First-principles data

Q: What does r²SCAN+rVV10 give for the etch step (*O)2(*S)SiF + HF(g) + NH3(g) → (*O)(*S)SiF2 + *OH + NH3(g) (HF breaking the Si-O back bond, with NH3 as the proton's relay; S in place of one of the site's O neighbours) on α-cristobalite SiO2(101) with 4.9 single silanols per nm² (1.63 nm² cell) (remark: this method missed its lab check on barriers; a better way to the gas may need less; a higher saddle may lie on the way; the saddle covers only a later part of the step)?
A: The overall barrier including desorption (largest rise from any state to a later one) is 1.74 eV.